First-principles data

monoclinic Ba3Au2As4 in No. 12 by r2SCAN+rVV10 → volume per atom 27.8 Å³/atom
orthorhombic Y7IrSe5 in No. 36 by r2SCAN+rVV10 → minimum yttrium–iridium bond distance d_min 2.80 angstrom, minimum yttrium–selenium bond distance d_min 2.81 angstrom
orthorhombic Bi4Cu4S9 in No. 62 by r2SCAN → E_f -0.35 eV/atom
orthorhombic Hf6RhZn5 in No. 71 by r2SCAN → density of states at the Fermi level 0.48 per eV per atom
hexagonal Ta2RhAl3 in No. 194 by r2SCAN → mean Bader atomic volume of tantalum 17.7 Å³, mean Bader atomic volume of rhodium 26.6 Å³, mean Bader atomic volume of aluminum 8.8 Å³
tetragonal CuIn5Se8 in No. 111 by r2SCAN+rVV10 → average QTAIM charge of Cu 0.40 e, average QTAIM charge of In 1.11 e, average QTAIM charge of Se -0.74 e
monoclinic K3Pr(PO4)2 in No. 11 by r2SCAN → average QTAIM charge of K 0.87 e, average QTAIM charge of Pr 2.34 e, average QTAIM charge of P 3.85 e, average QTAIM charge of O -1.58 e
monoclinic La6GeP2Te3 in No. 12 by r2SCAN+rVV10 → interband contribution to ε_2 at 3 eV 7.6, interband contribution to ε_2 at 5 eV 8.6
MgZn2-type CaCd2 by r2SCAN → plasma energy 4.28 eV, v_F,rms 6.54 ×10⁵ m/s, ρ·λ 19.2 ×10⁻¹⁶ Ω m², lowest free-carrier plasma energy 4.23 eV, largest principal plasma frequency 4.30 eV, ρ × λ (best axis) 19.0 ×10⁻¹⁶ Ω m²
Sr2Cu3AgSb4 in P-4m2 by r2SCAN → absorption cross section per unit volume of a small sphere in water from 400 to 700 nm 12 μm²/μm³, absorption cross section per unit volume of a small sphere in water from 700 to 1350 nm 9.8 μm²/μm³
tetragonal Rb2WI2Cl4 in No. 139 by r2SCAN+U+rVV10 → energy above hull (E_hull) 17 meV/atom, ρ 4.25 g/cm^3
tetragonal lithium chlorite (LiClO2) in No. 138 by r2SCAN+rVV10 → mean Bader atomic volume of lithium 3.1 Å³, mean Bader atomic volume of chlorine 19.2 Å³, mean Bader atomic volume of oxygen 16.2 Å³
trigonal CsEuCr2O8 in No. 164, Mössbauer hyperfine parameters of 151Eu by r2SCAN → isomeric shift of Eu referred to EuF3 1.8 mm/s
Ti4Co2In5 in P2/m by r2SCAN → E_f -0.29 eV/atom
monoclinic Cs3RbK2Cl6 in No. 12 by r2SCAN+rVV10 → electron m* at 2° relative to the a–b plane normal 0.46 mₑ, conduction-band effective mass normal to that direction 0.43 mₑ
rhombohedral SrPb2Br6 in No. 166 by HSE06 → calculated minimum direct energy gap 3.54 eV, calculated band gap with SOC 2.79 eV, calculated E_g^dir (with SOC) 2.97 eV
LaNb6Sn6 in P6/mmm by r2SCAN → bare intraband plasma frequency ħω_p 2.29 eV, lowest unscreened intraband plasma energy over electric-field directions 1.46 eV, lowest-energy plasmon 16.51 eV, solar absorptance at zero transmittance 45 %, visible transmittance T_vis at a film thickness of 10 nm 26 %, energy width ΔE of the hyperbolic window 0.00 eV
monoclinic Na2PmHoS4 in No. 10 by r2SCAN → E_f -2.12 eV/atom
tetragonal Nb4MoIr5 in No. 123 by r2SCAN → minimum molybdenum–iridium bond distance d_min 2.73 angstrom, minimum niobium–iridium bond distance d_min 2.79 angstrom
tetragonal VRh4Zn2Ge in No. 123 by r2SCAN → number of 4s electrons per germanium atom in filled states 1.4, E_F-referenced center of mass of the occupied Ge 4s partial DOS -10.25 eV, number of 4p electrons per germanium atom in filled states 2.9, E_F-referenced center of mass of the occupied Ge 4p partial DOS -4.99 eV
Mg2Cd2Te3Se in C2 by r2SCAN+rVV10 → electron m* at 24° relative to the a–b plane normal 0.17 mₑ, electron effective mass m_e* along the b direction 0.17 mₑ, effective mass of electrons at an angle of 24° to the crystallographic a axis 0.18 mₑ
monoclinic silver zinc phosphate (AgZnPO4) in No. 4 by r2SCAN → number of 4d electrons per silver atom in filled states 9.9, DOS-weighted average of E − E_VBM over occupied Ag 4d states -1.05 eV, number of 3d electrons per zinc atom in filled states 9.9, DOS-weighted average of E − E_VBM over occupied Zn 3d states -4.63 eV, number of 3p electrons per phosphorus atom in filled states 1.1, DOS-weighted average of E − E_VBM over occupied P 3p states -5.85 eV
tetragonal Mg14CoCrO16 in No. 123 by r2SCAN+U → number of 3d electrons per cobalt atom in filled states 7.6, E_F-referenced center of mass of the occupied Co 3d partial DOS -2.86 eV, number of 3d electrons per chromium atom in filled states 4.3, E_F-referenced center of mass of the occupied Cr 3d partial DOS -4.28 eV, number of 2p electrons per oxygen atom in filled states 5.5, E_F-referenced center of mass of the occupied O 2p partial DOS -5.85 eV
monoclinic Ba5GeBr5 in No. 12 by r2SCAN+rVV10 → plasma energy 1.97 eV, v_F,rms 4.40 ×10⁵ m/s, ρ·λ 57.1 ×10⁻¹⁶ Ω m², lowest free-carrier plasma energy 1.65 eV, largest principal plasma frequency 2.27 eV, ρ × λ (best axis) 44.9 ×10⁻¹⁶ Ω m²